First-principles data

GaCl2Br (space group C2/m), at 1.5 GPa by r²SCAN+D3(BJ) → lowest zone-centre optic mode frequency (negative when imaginary) 28.37 1/cm
Cs1 F6 Rb1 Te1 (space group P3, trigonal) by SevenNet-l3i5 (machine-learned potential) → lowest zone-centre optic mode frequency (negative when imaginary) 34.99 1/cm
H6 Hf1 K2 (space group P-62m, hexagonal), under biaxial strain of +1.5% in the (0001) plane, other dimensions fixed by PBEsol → lowest zone-centre optic mode frequency (negative when imaginary) 79.29 1/cm, mean clamped-ion dielectric constant 3.812, direction-averaged n(0) 1.952, Δn (n_e − n_o) 0.183
Mg1 O6 V2 (space group C2/m, monoclinic), under biaxial strain of -2.4% in the (010) plane, other dimensions fixed by HSE06 → lowest zone-centre optic mode frequency (negative when imaginary) 106.9 1/cm
Al1 As1 Ga2 N2 (space group P3m1, trigonal), using the Ga2AlN2P cell parameters by MACE-MPA-0 (machine-learned potential) → lowest zone-centre optic mode frequency (negative when imaginary) 67.05 1/cm
Cs2Au2HfSe3S (space group P1) by r²SCAN → lowest zone-centre optic mode frequency (negative when imaginary) 15.42 1/cm, mean clamped-ion dielectric constant 5.510, direction-averaged n(0) 2.347
As1 Rh1 Se1 (space group P213, cubic) by r²SCAN+D3(BJ)-ATM → lowest zone-centre optic mode frequency (negative when imaginary) 129.5 1/cm, mean clamped-ion dielectric constant 18.54, direction-averaged n(0) 4.306, Δn (n_e − n_o) 0.000
Ba1 O6 Se1 Sn1 (space group P312, trigonal) by PBEsol → lowest zone-centre optic mode frequency (negative when imaginary) 94.66 1/cm, mean clamped-ion dielectric constant 3.662, direction-averaged n(0) 1.914, Δn (n_e − n_o) -0.154
ordered Zn2Ga0.5Al0.5 (space group Pmmm, orthorhombic) by PET-OMat-S (machine-learned potential) → lowest zone-centre optic mode frequency (negative when imaginary) 51.80 1/cm
Al1 As2 In5 Sb4 (space group P3m1, trigonal) by PET-OMat-S (machine-learned potential) → lowest zone-centre optic mode frequency (negative when imaginary) 22.33 1/cm
F1 Ti1 (space group R-3m, rhombohedral), -1% isotropic strain within the (0001) plane by rVV10 → lowest zone-centre optic mode frequency (negative when imaginary) 129.8 1/cm
Ba1 S2 (space group Immm, orthorhombic), +2.4% isotropic strain within the (010) plane by GAM → lowest zone-centre optic mode frequency (negative when imaginary) 88.08 1/cm
As2 S1 Te2 (space group R-3m, rhombohedral), at 4 GPa by rev-vdW-DF2 → lowest zone-centre optic mode frequency (negative when imaginary) 58.36 1/cm, mean κ_lat (T = 300 K) 3.083 W/mK, κ_ph(300 K) perpendicular to the c axis 3.673 W/mK, lattice thermal conductivity κ_L along c at 300 K 1.904 W/mK, direction-averaged lattice contribution to the thermal conductivity at 300 K with every element isotopically pure 3.103 W/mK
Co1 Ga1 Pd1 Ti1 (space group F-43m, cubic) by HSE12s → lowest zone-centre optic mode frequency (negative when imaginary) 171.9 1/cm
Al3 Cd1 Ge2 La3 (space group P-62m, hexagonal) by PBEsol → lowest zone-centre optic mode frequency (negative when imaginary) 61.34 1/cm
LiAgTa2O6 (space group R3) by r²SCAN → lowest zone-centre optic mode frequency (negative when imaginary) 77.27 1/cm, mean clamped-ion dielectric constant 5.161, direction-averaged n(0) 2.272, Δn (n_e − n_o) -0.024